When GeBr2F10 (P21/c, #14) is calculated with r²SCAN+rVV10 and r²SCAN, the wavenumber of the most intense infrared band is 491 cm^-1, the highest infrared intensity among the vibrational modes is 654 km/mol, the combined IR intensity of all vibrational modes is 3513 km/mol and the highest longitudinal-optic (LO) polar mode frequency is 731 cm^-1.
We ran r2SCAN meta-GGA on Ga3AsS3 (Cm, #8) and found that its wavenumber of the most intense infrared band is 262 cm^-1, its highest infrared intensity among the vibrational modes is 435 km/mol, its combined IR intensity of all vibrational modes is 2132 km/mol and its highest longitudinal-optic (LO) polar mode frequency is 419 cm^-1.
When NiScAlO4 (Imma) is calculated with r²SCAN+U and HSE06, the wavenumber of the most intense infrared band is 644 cm^-1, the highest infrared intensity among the vibrational modes is 884 km/mol, the combined IR intensity of all vibrational modes is 5607 km/mol and the highest longitudinal-optic (LO) polar mode frequency is 809 cm^-1.
When CrVAsO6 (P42nm, #102) is calculated with r²SCAN+U and HSE06, the wavenumber of the most intense infrared band is 478 cm^-1, the highest infrared intensity among the vibrational modes is 3451 km/mol, the combined IR intensity of all vibrational modes is 11287 km/mol and the highest longitudinal-optic (LO) polar mode frequency is 825 cm^-1.
When Al2S3 (Cmc21, #36) is calculated with r²SCAN+rVV10 and r²SCAN, the wavenumber of the most intense infrared band is 350 cm^-1, the highest infrared intensity among the vibrational modes is 607 km/mol, the combined IR intensity of all vibrational modes is 2718 km/mol and the highest longitudinal-optic (LO) polar mode frequency is 563 cm^-1.
We ran r²SCAN+rVV10 and r²SCAN on WMoSeS3 (P3m1, #156) and found that its wavenumber of the most intense infrared band is 295 cm^-1, its highest infrared intensity among the vibrational modes is 48.5 km/mol, its combined IR intensity of all vibrational modes is 82.9 km/mol and its highest longitudinal-optic (LO) polar mode frequency is 468 cm^-1.
When MgGeF6 (R-3, #148) is calculated with r2SCAN meta-GGA, the wavenumber of the most intense infrared band is 621 cm^-1, the highest infrared intensity among the vibrational modes is 684 km/mol, the combined IR intensity of all vibrational modes is 2116 km/mol and the highest longitudinal-optic (LO) polar mode frequency is 715 cm^-1.
We ran r2SCAN meta-GGA on PdB2O4 (I-42d, #122) and found that its wavenumber of the most intense infrared band is 973 cm^-1, its highest infrared intensity among the vibrational modes is 1117 km/mol, its combined IR intensity of all vibrational modes is 6370 km/mol and its highest longitudinal-optic (LO) polar mode frequency is 1181 cm^-1.
We ran r2SCAN meta-GGA on Sr3B2N4 (Pm-3m) and found that its wavenumber of the most intense infrared band is 1724 cm^-1, its highest infrared intensity among the vibrational modes is 3703 km/mol, its combined IR intensity of all vibrational modes is 7148 km/mol and its highest longitudinal-optic (LO) polar mode frequency is 1764 cm^-1.
When CdSnF6 (R-3, #148) is calculated with r2SCAN meta-GGA, the wavenumber of the most intense infrared band is 551 cm^-1, the highest infrared intensity among the vibrational modes is 674 km/mol, the combined IR intensity of all vibrational modes is 1715 km/mol and the highest longitudinal-optic (LO) polar mode frequency is 628 cm^-1.
When Ba3Pb2(BO3)3Cl (C2221, #20) is calculated with r2SCAN meta-GGA, the wavenumber of the most intense infrared band is 1237 cm^-1, the highest infrared intensity among the vibrational modes is 2674 km/mol, the combined IR intensity of all vibrational modes is 13877 km/mol and the highest longitudinal-optic (LO) polar mode frequency is 1314 cm^-1.
When Li8N2Te (I41md) is calculated with r2SCAN meta-GGA, the wavenumber of the most intense infrared band is 452 cm^-1, the highest infrared intensity among the vibrational modes is 2189 km/mol, the combined IR intensity of all vibrational modes is 6319 km/mol and the highest longitudinal-optic (LO) polar mode frequency is 638 cm^-1.